Calculated properties

| Crystal | Space group | System | Functional | Paramagnetic-state persistent on-site moment (one Cartesian component) from dynamical mean-field theory on the frontier bands [Bohr magnetons] |
|---|---|---|---|---|
| orthorhombic Ba3VSe5 | Pnma | bands: r2scan, kelvin: 600 | r2SCAN+DMFT on the frontier bands at 600 K, paramagnetic | 1 |